According to r2SCAN+rVV10, the band of the C-H stretch of CH2 bonded to C and N (the 2nd highest in wavenumber of 3 such; one mode per cell) at the reacting site after the step O-H* + SiMe3(NC4H8) → O-SiMe2(NC4H8)* + CH4 on amorphous SiO₂ slab bearing 4.1 OH per square nanometer of surface (cell covering 1.5 square nanometres) (remark: not checked against measurements; one small patch, and a learned potential made the glass; the product may have lower forms) has an IR intensity per cell with the field normal to the surface of 5.5 km/mol.
According to PBEsol on HSE06 geometries, a sulfur–carbon defect pair (S_C–C_Si) in 4H-silicon carbide (4H polytype, charge +1, spin 1/2, on the hexagonal site of C and the quasi-cubic site of Si, about Cs symmetry, nucleus: C with 3 C at 1.56 to 1.58 Å, part of the defect and with the most spin) has an isotropic ¹³C hyperfine coupling constant of 65.5 MHz, a ¹³C anisotropic hyperfine parameter b (A∥ = a + 2b) of 48.8 MHz and a Voronoi atomic spin population ρ of 0.449 electrons.
At the HSE06 level, Cr_Mo + H adatom pair in a suspended 2H-MoSe₂ monolayer (remark: the same atoms are lower as another defect; such sites, shapes and spins missed their lab check) shows a Bader (QTAIM) charge of the Cr atom, q = 0 of 1.06 e, a separation between the H atom and its closest neighbour, Se, for q = 0 of 1.49 Å, a height of hydrogen above the surface atomic plane of the 2D layer (charge state 0) of 1.17 Å, a Bader (QTAIM) charge of the H atom, q = 0 of -0.08 e, a separation between the Cr atom and its closest neighbour, Se, for q = -1 of 2.40 Å and a Bader (QTAIM) charge of the Cr atom, q = -1 of 1.08 e.
According to r2SCAN+rVV10//rev-vdW-DF2, CH₃C(CH)CH₃(ads) → CH₃C(C)CH₃(ads) + H(ads) on Si-terminated Mo₅Si₃(110) (remark: the same calculation in rev-vdW-DF2 missed its lab check) has a forward barrier Ea,fwd, referenced to the adsorbed reactant of 0.80 eV.
According to r2SCAN-D4/SMD//B3LYP-D4 with no outer waters, the aqueous conversion of [Sc(C2H5O7P2)(H2O)4] (pentagonal bipyramidal, singlet, ligand bound by 3 phosphoryl O, protonated at alcohol O and phosphoryl O) to [Sc(C2H5O7P2)(H2O)6] (square antiprismatic, singlet, ligand bound by 2 phosphoryl O, protonated at alcohol O and phosphoryl O) (balanced by liquid water; ligand, in any protonation state: 1-hydroxyethane-1,1-diphosphonate) (remark: not checked against measurements) has a Gibbs energy change under standard-state conditions at 25 °C of 15.0 kJ/mol.
According to rev-vdW-DF2, the reaction Mo((CH3)3CN)2(N(CH3)2)2* → Mo((CH3)3CN)2(N(CH3)2)* + N(CH3)2* on Si-terminated tetragonal MoSi2(112) precovered with 2.4 N(CH3)2 per nm² (1.65 nm² of surface per periodic cell) (remark: this method missed its lab check on clean surfaces' barriers; the surface itself rearranges; the layer rearranges into a higher form than its reference, and a lower one may exist; the clean surface was searched harder than the layer; it binds differently on the clean surface) has a transition-state energy relative to that on the clean surface, both referenced to the gas phase of 1.51 eV.
At the r2SCAN level, interstitial H in amorphous In-Ti oxide (In:Ti = 5:1) (charge +1, as a hydroxyl whose O is bonded to Ti at 2.16 Å, In at 2.20 Å, In at 2.30 Å, with the next O 1.65 Å from H) (remark: a learned potential made the glass; this method's wavenumbers just missed their lab check) shows a harmonic ν(O-H) of 2916 cm-1, a d_O-H of 1.005 Å and a H Bader charge of 0.62 e.
At the RPBE//rev-vdW-DF2 level, the surface reaction Ir(acac)2(ads) + H(ads) → Ir(acac)(ads) + Hacac(ads) on Ir(100) (Hacac: acetylacetone (enol), acac: acetylacetonate) (remark: this method puts whole depositions too far uphill) shows a ΔE_rxn (species adsorbed separately) of -0.18 eV.
According to r2SCAN, an O atom (bonded to 3 Ga; 2.48 Å from the defect) at an O vacancy holding one H (charge -1; as H on metal; the missing O was bonded to 1 In, 1 Ga and 1 Zn; nearest metals Ga at 1.8 Å, Zn at 2.1 Å, In at 2.6 Å, Zn at 3.0 Å and Ga at 3.2 Å) in amorphous In-Ga-Zn oxide (In:Ga:Zn = 1:2:1) (remark: such values missed their lab check; a learned potential made the glass; it may ionize in a larger cell; metals trap two of the electrons, and in HSE06 such forms are almost never as stable as charge +1) has a ¹⁷O quadrupolar coupling constant C_Q of 5.83 MHz and an asymmetry parameter of the nuclear quadrupole interaction of 0.58.
At the rev-vdW-DF2 level, an ordered monolayer of the carboxylic acid C13H10O2 (R-COOH → RCOO* + ½ H2, R = biphenyl-4-yl) on unfunctionalized RuAl(110) (coverage 3.99 molecules nm⁻², 2 per surface cell) (remark: r2SCAN+rVV10's magnetism here may be an artefact) shows a mean count of surface attachment bonds of 2 per molecule and a mean d(O_mol–Ru_surf) of 2.10 Å.
At the HSE06 level, a Si vacancy with added 2 H near the interface of nitrided SiO2 on 4H-SiC(11-20) (2.2 Å on the 4H-SiC side of interface 1) (remark: one site in one model; the defect moves or rebonds away from this site; includes a wider rearrangement of the stack; a broken-symmetry spin state; not checked against measurements) shows a −ΔE for the capture of 2 free H atoms, with q = 0 before and after capture of 7.68 eV.
At the LAK on r2SCAN geometries level, the β polymorph of Ga₂O₃ (C2/m) with 6.3×10²⁰ titanium atoms per cm³ in place of 1.67% of its gallium atoms (periodically repeated neutral dopants, site with 6 O neighbors, r2SCAN lattice constants of the pristine host, no SOC) (remark: the same calculation in HSE06 missed its lab check; dopant states pin the Fermi level, so the carrier count is an estimate) shows a calculated bandgap shift upon doping, measured between the host-like band edges of 0.055 eV.
According to HISS, a vanadium atom occupying an yttrium lattice site in cubic yttria (6-coordinate Y site, mean Y–O bond length 2.28 Å, spin-only moments 1 μB (charge +1) and 2 μB (charge 0)) has a configuration-coordinate difference ΔQ between the q = +1 and q = 0 equilibrium geometries of 1.67 amu^½ Å and a largest single-atom relaxation between charge states +1 and 0 of 0.21 Å.
At the ωB97X-D3(BJ) level, the product complex of the gas-phase protolysis Ir(acac)(CO)2 + (CH3)3CNH2 → Ir((CH3)3CNH)(CO)2 + Hacac (singlet; Hacac: acetylacetone (enol), acac: acetylacetonate) shows a distance between the Ir and O atoms whose bond is broken in the reaction of 2.10 Å, a Mayer bond order of the Ir–O bond broken in the reaction of 0.34, a distance between the H and N atoms whose bond is broken in the reaction of 3.06 Å, a Mayer bond order of the H–N bond broken in the reaction of 0.03, a r_Ir–N (bond formed during the reaction) of 1.97 Å and a MBO of the Ir–N bond that forms in the reaction of 0.84.
According to r2SCAN, an O atom (bonded to 3 In and 1 Zn; 3.89 Å from the defect) at an O vacancy holding one H (charge +1; as H on metal; the missing O was bonded to 1 In and 3 Zn; nearest metals Zn at 2.0 Å, In at 2.2 Å, Zn at 2.3 Å, In at 3.0 Å and Zn at 3.1 Å) in amorphous indium zinc oxide with an atomic In:Zn ratio of 1:1 (remark: not checked against measurements; a learned potential made the glass; includes a lasting rearrangement of the glass; without the cell's charged background, about 0.2 eV higher per unit of positive charge; with the core hole its sign may differ) has an O 1s XPS binding energy shift (initial-state approximation) referenced to the mean of all O sites in the defect-free film of 0.13 eV and an initial-state oxygen 1s core-electron binding energy minus that of the same atom without the defect of 0.09 eV.
According to r2SCAN, the V_C–O complex in tantalum hemicarbide in P3̄m1 (O adjacent to 6 Ta) has a closest O-Ta contact of 2.24 Å and an off-centre distance of oxygen from the closest ideal carbon site (vacated) of 0.00 Å.
According to PBE0-D3(BJ)//ωB97X-D3(BJ), the gas-phase dissociative ionization e⁻ + PMe2(OiPr) → PMe2 + OiPr⁺ (rearranged) + 2 e⁻ (remark: not checked against measurements) has a minimum energy thermochemically required for the reaction at 0 K of 9.11 eV.
According to HISS, an O vacancy near the interface of SiO2 on Si3N4 (model 2) (3.2 Å into the amorphous SiO2 from interface 1, at a site bonded to 2 Si) (remark: one site in one model; the same calculation in HSE06 missed its lab check) has an E(+2/0) − EV, with EV of amorphous Si₃N₄ of 0.58 eV and an E(0/-1) − EV, with EV of amorphous Si₃N₄ of 4.66 eV.
At the r2SCAN on HSE06 geometries level, a scandium–aluminum defect pair (Sc_Hf–Al_Hf) in ordered Hf₀.₅Zr₀.₅O₂ in Pc (polar orthorhombic phase, Hf and Zr in alternate (001) planes, charge -1, spin 1/2, about C1 symmetry, nucleus: Zr with 7 O at 2.02 to 2.33 Å, 2.33 Å from the atom with the most spin) (remark: this charge is never the stable one) shows a ⁹¹Zr nuclear quadrupole coupling constant (NQCC) of -43.1 MHz and a Voronoi atomic spin population ρ of -0.007 electrons.
According to rev-vdW-DF2, a 5-atom Cu cluster on Si(100)-(2×1), with one Cl on each dimer atom (lowest form found, unreacted with the surface) (remark: the same calculation in r2SCAN+rVV10 missed its lab check; an atom lies within the surface; includes the cost of raising sunken adatoms to the surface; rests on an intact structure that is metastable against reacting with the surface) has a cluster binding energy per atom vs. separated adatoms on the surface (positive = bound) of 0.59 eV and a detachment energy of one atom to an isolated adatom of 0.78 eV.
At the r2SCAN+rVV10//rev-vdW-DF2 level, splitting of CCHCCCHCHCC* into co-products CCCHCHCC* and CHC* on the (100) face of rhodium (remark: not checked against measurements) shows a ΔE_rxn (species adsorbed separately) of -0.63 eV.
At the RPBE level, S on Zr's site in rock-salt ZrN in Fm-3m (remark: not checked against measurements) shows a P_min, lowest principal value of the elastic dipole tensor Pij (P > 0 for expansion) of 9.4 eV, an intermediate eigenvalue of the elastic dipole tensor (positive for lattice expansion) of 9.4 eV and a largest principal value of the elastic dipole tensor (positive for lattice expansion) of 10.8 eV.
At the r2SCAN level, an O atom (bonded to 2 In and 2 Zn; 2.97 Å from the defect) at an O vacancy holding one H (charge +1; as H on metal; the missing O was bonded to 2 In and 2 Zn; nearest metals Zn at 2.0 Å, In at 2.1 Å, Zn at 2.1 Å, In at 2.5 Å and Zn at 2.9 Å) in amorphous indium zinc oxide with an atomic In:Zn ratio of 1:2 (remark: such values missed their lab check; a learned potential made the glass) shows a ¹⁷O quadrupolar coupling constant C_Q of -2.34 MHz and an asymmetry parameter of the nuclear quadrupole interaction of 0.65.
According to RPBE, a single In adatom at a close-packed step of fcc Co(100) has a nearest-neighbour distance to Co at the foot of the step of 2.70 Å, an AIM atomic charge at the step's foot of 0.25 e and a magnitude of the Hirshfeld-partitioned spin moment at the step foot of 0.11 μB.